Simulation summary

Si, Se_Si–Cl_i, charge 0, Cs symmetry, local vibrational mode: the only one, mainly a stretch of Si-Cl; r²SCAN (remark: a nearby empty level may soften the modes too much); harmonic wavenumber 559 cm-1; harmonic wavenumber (64-site cell, one k-point) 557 cm-1; harmonic wavenumber (³⁷Cl in place of ³⁵Cl at the defect's Cl) 553 cm-1; harmonic wavenumber (³⁰Si in place of ²⁸Si at a Si 2.05 Å from the defect's Cl) 551 cm-1
cubic Y2O3 in Ia-3, Ge on Y's site next to N on O's site, charge +1, C1 symmetry, local vibrational mode: the 3rd highest of 4; r²SCAN (remark: its lab check passed, but had no case like this; may lie within the host's longitudinal optical band); harmonic wavenumber 637 cm-1; harmonic wavenumber (¹⁵N in place of ¹⁴N at the defect's N) 633 cm-1
clean (0001) surface of ruthenium, gain peak (mostly the C-H stretch of CH3 bonded to N; the 2nd highest in wavenumber of 3 such) in the infrared difference spectrum (after less before, reacting groups only, field normal to the surface, 20 cm-1 line width) of the step SiMe3* → SiMe2* + Me* (earlier: SiMe3(NMe2) dissociates at its bond to NMe2), lateral cell size 1.0 nm²; r2SCAN+rVV10 (remark: such values missed their lab check in r2SCAN+rVV10; the product may have lower forms); harmonic wavenumber 2949 cm-1
InP, Be_In–Se_P, charge 0, C3v symmetry, local vibrational mode: the 2nd highest of 4; PBEsol at r2SCAN's lattice (remark: may lie within the host's longitudinal optical band); harmonic wavenumber (64-site cell, one k-point) 364 cm-1
diamond-cubic Ge in Fd-3m, S on Ge's site, at the measured lattice, charge 0, C3v symmetry, local vibrational mode: the only one, 2-fold degenerate; RPBE (remark: the structure may be metastable in r2SCAN; may depend on the cell's size and k-points); harmonic wavenumber 298 cm-1
α-cristobalite SiO2(101) with a single-silanol density of 4.9 nm⁻², band of the skeletal bend at Mo bonded to five C and O (mixed with the skeletal bend at C bonded to Mo and O; 2 modes per cell) at the reacting site after the step Mo(CO)6 → Mo(CO)5* + CO, lateral cell size 1.6 nm²; GGA-PBEsol (remark: such values missed their lab check in r2SCAN+rVV10; the product may have lower forms); harmonic wavenumber (intensity-weighted mean) 631 cm-1
tetragonal rutile SnO2, Al_Sn–N_O, charge +4, C1 symmetry, local vibrational mode: the 2nd highest of 6 found about its light atoms, an asymmetric O-N-O stretch; PBEsol at r2SCAN's lattice (remark: its lab check passed, but had no case like this; the defect has a further local mode, which wasn't calculated); harmonic wavenumber 1158 cm-1
amorphous InGaZnO4 with 6.9 OH per nm², band of the bend of OH bonded to Ga and In (the 2nd highest in wavenumber of 3 such; one mode per cell) at the reacting site after the step O-H* + O-SiH2(NEt2)* → (O)2SiH2* + HNEt2 (earlier: SiH2(NEt2)2 binds at O-H and loses NEt2 as HNEt2), 1.2 nm² cell; rev-vdW-DF2 (remark: such values missed their lab check in r2SCAN+rVV10; one small patch, and a learned potential made the glass; the product may have lower forms); harmonic wavenumber 927 cm-1
hydroxylated α-Al2O3(0001) with a bridging OH density of 15.3 nm⁻², band of the bend of OH bonded to two Al (the 3rd highest in wavenumber of 3 such; one mode per cell) at the reacting site after the step O-H* + O-Hf(OH)3* → (O)2Hf(OH)2* + H2O (earlier: HfCl4 binds at O-H and loses Cl as HCl, then H2O replaces the grafted group's Cl with OH, releasing HCl (three times)), lateral cell size 1.4 nm²; r2SCAN+rVV10 (remark: such values missed their lab check in r2SCAN+rVV10; the product may have lower forms; less sure, as it couples to atoms that were held); harmonic wavenumber 901 cm-1; harmonic wavenumber with D in place of H 693 cm-1
hydroxylated m-HfO2(-111) surface (OH coverage: 2.3 nm⁻² terminal, 2.3 nm⁻² bridging), band of the umbrella of CH3 bonded to Al and Hf (one mode per cell) at the reacting site after the step O-H* + AlMe3 → O-AlMe2* + CH4, lateral cell size 1.3 nm²; rev-vdW-DF2 (remark: such values missed their lab check in r2SCAN+rVV10; the product may have lower forms); harmonic wavenumber 1229 cm-1
4H-SiC, B_Si–B_Si, 4H polytype, charge 0, C1 symmetry, local vibrational mode: the highest of 4, mainly a stretch of C-B; PBEsol at r2SCAN's lattice (remark: may lie within the host's longitudinal optical band); harmonic wavenumber 952 cm-1
GaAs(100)-(2×2), ending in As-S pairs, band of the As-S stretch of S bonded to As and two Ga (one mode per cell), lateral cell size 1.3 nm²; r2SCAN+rVV10; harmonic wavenumber 301 cm-1
(0001)-oriented β-Si3N4 with 6.0 NH2 and 6.0 NH surface species per nm², band of the bend of NH bonded to two Si (the 3rd highest in wavenumber of 3 such; one mode per cell) at the reacting site after the step N-H* + HfBr4 → N-HfBr3* + HBr, lateral cell size 1.5 nm²; r2SCAN+rVV10 (remark: such values missed their lab check in r2SCAN+rVV10; the product may have lower forms); harmonic wavenumber 792 cm-1
2H-MoS2 in P63/mmc, No. 194, V_S–H_i, 2H polytype, at the measured lattice, charge +1, C3v symmetry, local vibrational mode: the highest of 2; GGA-PBEsol; harmonic wavenumber 1019 cm-1
clean (110) surface of molybdenum, band of the antisymmetric deformation of CH3 bonded to two Mo and Pt (the lower in wavenumber of 2 such; one mode per cell) at the reacting site after the step Pt(MeCp)Me3 → Pt(MeCp)Me2* + Me*, lateral cell size 1.1 nm²; GGA-PBEsol (remark: such values missed their lab check in r2SCAN+rVV10; other bonds also changed, which the equation doesn't show; the product may have lower forms); harmonic wavenumber 1280 cm-1
clean (111) surface of rhodium, band of the C-C stretch of CH bonded to two C and Rh (mixed with the skeletal bend at Rh bonded to two C and 9 Rh; the 2nd highest in wavenumber of 3 such; one mode per cell) at the reacting site after the step RuCp2 → Ru(C5H5)* + C5H5*, lateral cell size 1.0 nm²; GGA-PBEsol (remark: such values missed their lab check in r2SCAN+rVV10; the product may have lower forms); harmonic wavenumber 977 cm-1